Simulation summary

Within r2SCAN molecular dynamics, the recoil ejection of NH from the surface of initially bare β-Si3N4(10-10), then modified (added HF: 0.8 per nm²) (recoil: 9.198 eV to whole NH, direction: outward normal, N-Si bonds to surface: 2, depth of group's N below highest atom: 2.06 Å, cell: 1.32 nm², temperature: 0 K, one trajectory) is found to have a ΔPE at 91.62 fs of 7.26 eV.
Within DFT-PBEsol, B diffusion along the Σ11 (113)[1-10] symmetric tilt grain boundary in bcc Mo (remark: the same calculation in r2SCAN missed its lab check) is found to have an E_a along [1-10], with any defect formation energy included of 2.06 eV, an E_a along [33-2], with any defect formation energy included of 3.91 eV, an activation energy difference relative to bulk diffusion, along the easiest direction of 0.82 eV and a lowest grain-boundary diffusion activation energy relative to bulk, including the segregation energy of -2.91 eV.
A Cu dopant on an Al site in rhombohedral LAO in R-3c (μ_tot(q = 0) = 2 μB, μ_tot(q = -1) = 1 μB) was studied in HISS, where its generalized coordinate change ΔQ, charge states 0/-1 equals 2.06 amu^½ Å and its ΔR_max between charge states 0 and -1 equals 0.12 Å.
Within rev-vdW-DF2, the band of the bend of OH bonded to two Al (mixed with the bend of OH bonded to two Al and Mo; the 2nd highest in wavenumber of 3 such; 5 modes per cell) at the reacting site after the step O-H* + O-MoF5* → (O)2MoF4* + HF (earlier: MoF6 binds at O-H and loses F as HF) on hydroxylated (0001) surface of α-Al2O3 at a bridging OH coverage of 15.3 nm⁻² (computational cell 1.4 nm² in area) (remark: not checked against measurements; the product may have lower forms) is found to have an IR intensity per cell with the field normal to the surface of 28 km/mol.